Simulation summary

Q: What does RPBE//rev-vdW-DF2 give for the surface reaction SiH(CH3)3_ads → SiH(CH3)2_ads + CH3_ads on Ir(111) with a Si precoverage of 7.8 × 10¹⁴ atoms/cm² (supercell area of 1.03 nm²)?
A: The apparent activation energy relative to the gas-phase reactant is 1.65 eV and the ΔΔE_TS (covered − clean, each vs. gas phase) is -0.06 eV.

Q: What does RPBE//rev-vdW-DF2 give for HCHO(ads) → CH2(ads) + O(ads) on Mo(110) at an O precoverage of 10.7 nm⁻² (supercell area of 1.12 nm²) (remark: the layer has a lower arrangement that the search missed; any barrier to entering the layer is left out)?
A: The apparent activation energy relative to the gas-phase reactant is -0.16 eV.

Task: estimate the optB88-vdW//rev-vdW-DF2 result for the surface step IrCl(CO)3(ads) → IrCl(CO)2(ads) + CO(ads) on Al/Ir-terminated IrAl(110) with a preadsorbed CH3CH(CH2)CH3 coverage of 2.0 nm⁻² (supercell area of 1.02 nm²) (remark: the same calculation in rev-vdW-DF2 missed its lab check on clean surfaces' barriers; further bonds break past the saddle).
Answer: apparent activation energy relative to the gas-phase reactant -3.11 eV

Q: What does r²SCAN+rVV10//rev-vdW-DF2 give for the reaction Rh(EtCp)(CO)2* → Rh(CO)2* + (EtCp)* on Rh(111) precovered with 7.6 CO per nm² (supercell area of 1.57 nm²) (remark: the same calculation in rev-vdW-DF2 missed its lab check on clean surfaces' barriers; the energy of spin polarization is rev-vdW-DF2's; any barrier to entering the layer is left out; only an estimate, as no saddle converged; the slab's lower magnetic state isn't used)?
A: The apparent activation energy relative to the gas-phase reactant is -0.31 eV.

Q: What does r²SCAN+rVV10//rev-vdW-DF2 give for the elementary step SiF4* → SiF3* + F* on the F-precovered (14.8 per nm²) Si-terminated Mo3Si(110) surface (supercell area of 1.35 nm²) (remark: the same calculation in rev-vdW-DF2 missed its lab check on clean surfaces' barriers; the layer has a lower arrangement that the search missed; the barrier may be too high, as the path starts above the reactants' lowest state; the surface itself rearranges; counts from the reactant's rearranged layer; the top may be too high, as its layer is in a higher form than the reactant's; may include a further rebuilding of the surface)?
A: The apparent activation energy relative to the gas-phase reactant is 2.16 eV and the ΔΔE_TS (covered − clean, each vs. gas phase) is 1.64 eV.

Q: What does rev-vdW-DF2 give for the reaction RuCp2* → Ru(Cp)* + (Cp)* on Ru(10-15) precovered with 8.9 CO per nm² (1.69 nm² cell) (remark: this method missed its lab check on clean surfaces' barriers; the saddle has no imaginary mode on a rigid slab; any barrier to entering the layer is left out)?
A: The apparent activation energy relative to the gas-phase reactant is -0.73 eV.

Q: What does RPBE//rev-vdW-DF2 give for the reaction Si3H8* → SiH3SiHSiH3* + H* on Si-terminated C54-TiSi2(111) precovered with 3.9 (Cp) per nm² (supercell area of 1.82 nm²) (remark: the layer has a lower arrangement that the search missed; the surface itself rearranges; the layer rearranges into a higher form than its reference, and a lower one may exist; the barrier may be too low, as DFT didn't follow the whole path)?
A: The apparent activation energy relative to the gas-phase reactant is 2.95 eV.

Q: What does RPBE//rev-vdW-DF2 give for SiH4* → SiH3* + H* on the Si-terminated tetragonal MoSi2(112) surface with 4.0 PF3/nm² preadsorbed (supercell area of 1.24 nm²) (remark: the layer has a lower arrangement that the search missed; the surface itself rearranges; counts from the reactant's rearranged layer; the top may be too high, as its layer is in a higher form than the reactant's; the search may have missed a lower arrangement of the layer)?
A: The apparent activation energy relative to the gas-phase reactant is 1.14 eV and the ΔΔE_TS (covered − clean, each vs. gas phase) is 0.44 eV.

Task: estimate the r²SCAN+rVV10//rev-vdW-DF2 result for the reaction Ni(tmeda)Cl2* → Ni(tmeda)Cl* + Cl* on Ni/Si-terminated NiSi(111) precovered with 3.9 I per nm² (1.54 nm² cell, tmeda: tetramethylethylenediamine) (remark: the same calculation in rev-vdW-DF2 missed its lab check on clean surfaces' barriers; any barrier to entering the layer is left out; may be bound too weakly, as this method favours another spin).
Answer: apparent activation energy relative to the gas-phase reactant -1.09 eV

Q: What does RPBE//rev-vdW-DF2 give for the reaction Ni(CH2CHCH2)2* → Ni(CH2CHCH2)(CH2CHCH)* + H* on Al/Ni-terminated NiAl(110) precovered with 10.7 H per nm² (0.94 nm² cell) (remark: the layer rearranges into a higher form than its reference, and a lower one may exist)?
A: The apparent activation energy relative to the gas-phase reactant is 2.25 eV and the ΔΔE_TS (covered − clean, each vs. gas phase) is 0.95 eV.

Task: estimate the rev-vdW-DF2 result for the reaction SiH2Cl2* → SiH2Cl* + Cl* on Ni-terminated δ-Ni2Si(100) (axes b < a < c) precovered with 5.7 CO per nm² (1.05 nm² cell) (remark: this method missed its lab check on clean surfaces' barriers; the barrier may be too high, as the path starts above the reactants' lowest state; the saddle has no imaginary mode on a rigid slab; the layer rearranges into a higher form than its reference, and a lower one may exist; the barrier may be too low, as DFT didn't follow the whole path).
Answer: apparent activation energy relative to the gas-phase reactant -0.31 eV and ΔΔE_TS (covered − clean, each vs. gas phase) 0.96 eV

Task: estimate the rev-vdW-DF2 result for bond scission in Ta(CH3)3Cl2* to give Ta(CH3)2Cl2* and CH3* on Si-terminated TaSi2(10-12) with a pre-existing I adlayer of 6.5 atoms per nm² (supercell area of 1.53 nm²) (remark: this method missed its lab check on clean surfaces' barriers; the surface itself rearranges; the layer rearranges into a higher form than its reference, and a lower one may exist; the search may have missed a lower arrangement of the layer; only an estimate, as no saddle converged).
Answer: apparent activation energy relative to the gas-phase reactant 1.34 eV

Q: What does r²SCAN+rVV10//rev-vdW-DF2 give for the reaction Si3H8* → SiH3SiH2* + SiH3* on Si-terminated NbSi2(10-12) precovered with 7.8 CH3O per nm² (supercell area of 1.53 nm²) (remark: the same calculation in rev-vdW-DF2 missed its lab check on clean surfaces' barriers; the surface itself rearranges; only an estimate, as no saddle converged)?
A: The apparent activation energy relative to the gas-phase reactant is 2.45 eV.

Task: estimate the optB88-vdW//rev-vdW-DF2 result for the reaction CoCp(CO)2* → Co(cyclo[CCHCHCHCH])(CO)2* + H* on Co/Si-terminated CoSi(100) precovered with 2.6 N(CH3)2 per nm² (supercell area of 1.56 nm²) (remark: the same calculation in rev-vdW-DF2 missed its lab check on clean surfaces' barriers).
Answer: apparent activation energy relative to the gas-phase reactant -1.58 eV and ΔΔE_TS (covered − clean, each vs. gas phase) 0.45 eV

Task: estimate the r²SCAN+rVV10//rev-vdW-DF2 result for the reaction AlH2(dmap)* → AlH2* + dmap* on Al/Cu-terminated θ-CuAl2(101) (dmap: 1-dimethylamino-2-propoxide) (remark: the same calculation in rev-vdW-DF2 missed its lab check; the barrier may be far too high, as the path may not begin at the reactant's lowest pose; DFT didn't follow the whole path).
Answer: apparent activation energy relative to the gas-phase reactant -1.03 eV

Task: estimate the rev-vdW-DF2 result for the reaction SiH3F* → SiH3* + F* on Co/Si-terminated CoSi2(110) (remark: this method missed its lab check; it probably has a faster way to split; only an estimate, as no saddle converged; a reactant or product has no intact minimum).
Answer: apparent activation energy relative to the gas-phase reactant -0.21 eV

Task: estimate the RPBE//rev-vdW-DF2 result for the reaction Sc(Me-amd)Cp2* → Sc(cyclo[CCHCHCHCH])(Me-amd)(Cp)* + H* on Al/Sc-terminated Al3Sc(111) precovered with 6.9 H per nm² (2.03 nm² cell, Me-amd: N,N'-dimethylacetamidinate) (remark: the surface itself rearranges; the search may have missed a lower arrangement of the layer).
Answer: apparent activation energy relative to the gas-phase reactant 1.86 eV

Task: estimate the optB88-vdW//rev-vdW-DF2 result for the reaction SiH3N(CH3)2* → N(CH3)2* + SiH3* on Si-terminated PtSi(011) (axes b < a < c) precovered with 5.1 F per nm² (1.58 nm² cell) (remark: the same calculation in rev-vdW-DF2 missed its lab check on clean surfaces' barriers; the surface itself rearranges; the layer rearranges into a higher form than its reference, and a lower one may exist; any barrier to entering the layer is left out).
Answer: apparent activation energy relative to the gas-phase reactant 0.06 eV